First-principles data

When Sn3S2Se4 in C2/m, No. 12 is calculated with DFT-LDA (remark: without LO-TO splitting), the ω_max(Γ) is 294 cm^-1.

When In5As2Sb3 in R3m, No. 160 is calculated with r2SCAN meta-GGA, the computed Eg is 0.00 eV. As measured, InAs0.4Sb0.6 (alloy, F-43m) has an optical gap of 0.1 eV (298 K, approximate composition of gap minimum; may be raised by Moss-Burstein shift, optical absorption).

We ran DFT (PBE) on the (11-20) facet of Ge2SiC in R3m, No. 160 (8.8 Å thick) and found that its work function Φ is 4.55 eV.

When the (10-10) facet of In6SbAs2P3 in P31m, No. 157 (13.0 Å thick) is calculated with HSE06 hybrid DFT, the EA is 3.84 eV.